Ca5PdGa2 [I4/mcm] was studied in r2SCAN meta-GGA, where its imaginary part of the dielectric constant due to interband transitions at 0.5 eV equals 66, its imaginary part of the dielectric constant due to interband transitions at 0.75 eV equals 45, its imaginary part of the dielectric constant due to interband transitions at 1 eV equals 26, its imaginary part of the dielectric constant due to interband transitions at 1.25 eV equals 20, its imaginary part of the dielectric constant due to interband transitions at 1.5 eV equals 23 and its imaginary part of the dielectric constant due to interband transitions at 2 eV equals 13. Sr2Zn3Si [Fmmm, orthorhombic] was studied in r2SCAN meta-GGA, where its imaginary part of the dielectric constant due to interband transitions at 3 eV equals 5.4 and its imaginary part of the dielectric constant due to interband transitions at 5 eV equals 4.9. Within r2SCAN meta-GGA, Zr2AgAl2 [P4/mbm, tetragonal] is found to have an imaginary part of the dielectric constant due to interband transitions at 3 eV of 11 and an imaginary part of the dielectric constant due to interband transitions at 5 eV of 8.4. Within r2SCAN meta-GGA, PdAuAl [Cmcm] is found to have an imaginary part of the dielectric constant due to interband transitions at 3 eV of 8.0 and an imaginary part of the dielectric constant due to interband transitions at 5 eV of 5.5. Within r2SCAN meta-GGA, Hf2V3Cr [R-3m, rhombohedral] is found to have an imaginary part of the dielectric constant due to interband transitions at 3 eV of 18 and an imaginary part of the dielectric constant due to interband transitions at 5 eV of 7.8. Within r2SCAN meta-GGA, VP (vanadium phosphide) [Pnma, orthorhombic] is found to have an imaginary part of the dielectric constant due to interband transitions at 3 eV of 12 and an imaginary part of the dielectric constant due to interband transitions at 5 eV of 13. Within r2SCAN meta-GGA, YCu11Si [C2/m, monoclinic] is found to have an imaginary part of the dielectric constant due to interband transitions at 0.5 eV of 99, an imaginary part of the dielectric constant due to interband transitions at 0.75 eV of 80, an imaginary part of the dielectric constant due to interband transitions at 1 eV of 54, an imaginary part of the dielectric constant due to interband transitions at 1.25 eV of 34, an imaginary part of the dielectric constant due to interband transitions at 1.5 eV of 25 and an imaginary part of the dielectric constant due to interband transitions at 2 eV of 13. MnPdAu2 [P4/mmm, tetragonal] was studied in r2SCAN meta-GGA, where its imaginary part of the dielectric constant due to interband transitions at 0.5 eV equals 31, its imaginary part of the dielectric constant due to interband transitions at 0.75 eV equals 25, its imaginary part of the dielectric constant due to interband transitions at 1 eV equals 22, its imaginary part of the dielectric constant due to interband transitions at 1.25 eV equals 20, its imaginary part of the dielectric constant due to interband transitions at 1.5 eV equals 23 and its imaginary part of the dielectric constant due to interband transitions at 2 eV equals 17. FeNi2 [Immm, orthorhombic] was studied in r2SCAN meta-GGA, where its imaginary part of the dielectric constant due to interband transitions at 3 eV equals 14 and its imaginary part of the dielectric constant due to interband transitions at 5 eV equals 4.9. Y4Ru2Rh [R-3m, rhombohedral] was studied in r2SCAN meta-GGA, where its imaginary part of the dielectric constant due to interband transitions at 0.5 eV equals 45, its imaginary part of the dielectric constant due to interband transitions at 0.75 eV equals 58, its imaginary part of the dielectric constant due to interband transitions at 1 eV equals 42, its imaginary part of the dielectric constant due to interband transitions at 1.25 eV equals 33, its imaginary part of the dielectric constant due to interband transitions at 1.5 eV equals 26 and its imaginary part of the dielectric constant due to interband transitions at 2 eV equals 15. Within r2SCAN meta-GGA, Hf4NiN2 [Cmcm] is found to have an imaginary part of the dielectric constant due to interband transitions at 0.5 eV of 47, an imaginary part of the dielectric constant due to interband transitions at 0.75 eV of 43, an imaginary part of the dielectric constant due to interband transitions at 1 eV of 25, an imaginary part of the dielectric constant due to interband transitions at 1.25 eV of 18, an imaginary part of the dielectric constant due to interband transitions at 1.5 eV of 17 and an imaginary part of the dielectric constant due to interband transitions at 2 eV of 12. InSnSb [P3m1] was studied in r²SCAN+rVV10, where its imaginary part of the dielectric constant due to interband transitions at 0.5 eV equals 56, its imaginary part of the dielectric constant due to interband transitions at 0.75 eV equals 60, its imaginary part of the dielectric constant due to interband transitions at 1 eV equals 76, its imaginary part of the dielectric constant due to interband transitions at 1.25 eV equals 88, its imaginary part of the dielectric constant due to interband transitions at 1.5 eV equals 51 and its imaginary part of the dielectric constant due to interband transitions at 2 eV equals 24. Pd4Zn2InSn [P4/mmm, tetragonal] was studied in r2SCAN meta-GGA, where its imaginary part of the dielectric constant due to interband transitions at 3 eV equals 7.8 and its imaginary part of the dielectric constant due to interband transitions at 5 eV equals 7.4. Within r2SCAN meta-GGA, CaPt3As [I4mm] is found to have an imaginary part of the dielectric constant due to interband transitions at 3 eV of 13 and an imaginary part of the dielectric constant due to interband transitions at 5 eV of 5.9. Sr2PtAu3Zn4 [P-4m2] was studied in r2SCAN meta-GGA, where its imaginary part of the dielectric constant due to interband transitions at 3 eV equals 6.1 and its imaginary part of the dielectric constant due to interband transitions at 5 eV equals 4.4. Sc2PtAl3 [R-3m, rhombohedral] was studied in r2SCAN meta-GGA, where its imaginary part of the dielectric constant due to interband transitions at 0.5 eV equals 77, its imaginary part of the dielectric constant due to interband transitions at 0.75 eV equals 48, its imaginary part of the dielectric constant due to interband transitions at 1 eV equals 33, its imaginary part of the dielectric constant due to interband transitions at 1.25 eV equals 22, its imaginary part of the dielectric constant due to interband transitions at 1.5 eV equals 24 and its imaginary part of the dielectric constant due to interband transitions at 2 eV equals 17.